formula & symmetry & system & experimental value & functional & remark & result \\
\hline
Al3In3P2As4 & No. 156 & Si replacing P (next to 4 Al), on 1 of 6 sublattice sites & - & r²SCAN+D3(BJ)-ATM & doubtful & energy of substitution 2.3 eV \\
Al2AsSb & No. 6 & neutral Al interstitial, 24 atoms/cell & - & hybrid DFT (HSE06) & - & calculated energy gap between occupied and unoccupied states 0.000 eV \\
(010)-oriented Sn2PtLa2 surface & No. 12 & 9.3-Å-thick slab & - & rev-vdW-DF2 & - & work function Φ 3.6 eV \\
TiYNO2 & No. 24 & As replacing N, on 1 of 8 sublattice sites & - & DFT (r2SCAN) & - & a-axis length 5.542 angstrom; b-axis length 5.618 angstrom; lattice constant c 7.707 angstrom; doped-site bond distance d_avg, averaged over the 2 nearest neighbours 2.316 angstrom; relative change in mean atomic volume 4.427 % \\
Ba2Se3 & No. 36 & Cs replacing Ba, on 1 of 12 sublattice sites & - & r²SCAN+D3(BJ) & - & total spin moment per cell 1 Bohr magnetons; maximum local spin moment 0.178 Bohr magnetons \\
RuMoNbC & No. 187 & vanadium replacing Nb, on 1 of 8 sublattice sites & - & mBEEF & - & average DOS within approximately ±0.4 eV of the Fermi level 0.599 states/eV per atom \\
Pd4RhSc5 & No. 123 & neutral Pd-site vacancy (8-fold site), 40 atoms/cell & - & BEEF-vdW & - & average DOS within approximately ±0.4 eV of the Fermi level 0.760 states/eV per atom \\
TiNbRu2 & P4/mmm & (110) surface, 8.6 Å film & - & DFT (r2SCAN) & doubtful & average DOS within approximately ±0.2 eV of the Fermi level 0.695 states/eV per atom \\
RbMgAuTe2 & C2/m & neutral Rb-on-Au antisite, 30-atom cell, from the pure elements & - & DFT (LDA) & doubtful: it includes the strain energy of another functional's geometry & energy of formation -2.3 eV \\
Sn4InCu2Au & No. 164 & - & - & hybrid DFT (HSE06) & - & average DOS within approximately ±0.2 eV of the Fermi level 0.373 states/eV per atom \\
Nb2Se3 & P3m1 & sheet, 2 layers & - & optB88-vdW & - & average DOS within approximately ±0.2 eV of the Fermi level 0.497 states/eV per atom \\
AlInCu2S2Se2 & No. 5 & neutral Al-site vacancy, 32 atoms/cell & - & DFT (r2SCAN) & doubtful: the moment doesn't fit the electron count, so bands are partly filled on this k-mesh & total spin moment per cell 0.827 Bohr magnetons; maximum local spin moment 0.074 Bohr magnetons \\
Ag2Pd6Pt & No. 12 & - & - & EAM (force field) & - & lowest ω_opt(Γ) (< 0 if imaginary) 71.59 cm^-1 \\
Al3Co3Cu2Ta & No. 38 & - & - & revTPSS & doubtful: it includes the strain energy of another functional's geometry & mixing energy relative to CuCoAl and TaCoAl in the P-62m structure 28.88 meV atom⁻¹ \\
Pd3PtSr2 & No. 166 & Zn replacing Pt, on 1 of 4 sublattice sites & - & hybrid DFT (HSE06) & - & energy of substitution 0.5 eV \\
Pd5YMgP2 & No. 123 & - & - & DFT (r2SCAN) & - & a-axis length 4.087 angstrom; lattice constant c 8.515 angstrom; crystal density 8.258 g/cm^3; nearest-neighbor distance averaged over all atoms 2.515 angstrom; mean separation ⟨d⟩ between phosphorus and its 5 closest neighbors 2.340 angstrom \\
MoTaN & No. 129 & Mn replacing Mo, on 1 of 8 sublattice sites & - & DFT (PBEsol) & - & energy of substitution 0.2 eV \\
Ba5Sr5Mg2 & C2/m & neutral Mg vacancy, 36-atom cell, from the pure elements & - & PET-MAD-S 1.6 (machine-learned potential) & - & energy of formation 0.6 eV \\
Mg5Au4Ge & P4/mmm & - & - & v2-sregTM & - & average DOS within approximately ±0.2 eV of the Fermi level 0.271 states/eV per atom \\
Mo7TiN8 & No. 187 & Sb replacing Mo (site 3 of 4), 14.3% Sb-doped & - & r²SCAN+SOC & - & average DOS within approximately ±0.4 eV of the Fermi level 0.338 states/eV per atom \\
Pt2Nb2Se3STe4 & - & nanosheet & - & DFT (r2SCAN) & - & nearest-neighbor distance averaged over all atoms 2.548 angstrom; geometric thickness (center to center of the outermost atoms) 3.635 angstrom; a-axis length 7.368 angstrom; b-axis length 12.61 angstrom \\
TiCs2Br5I & No. 107 & - & - & hybrid DFT (HSE06) & - & calculated maximum bandgap in the neighbourhood of the Fermi energy 2.276 eV; calculated energy gap between occupied and unoccupied states 2.276 eV \\
MnN & No. 139 & - & MnN (θ, tetragonally distorted rocksalt, I4/mmm): ordered moment = 3.3 μB (for Mn, 298 K, neutron powder diffraction) & hybrid DFT (HSE06) & - & average DOS within approximately ±0.4 eV of the Fermi level 0.215 states/eV per atom; maximum local spin moment 3.567 Bohr magnetons \\
RhPdSe3 & No. 148 & Sc replacing Rh, on 1 of 6 sublattice sites & - & DFT (r2SCAN) & - & average DOS within approximately ±0.4 eV of the Fermi level 0.527 states/eV per atom \\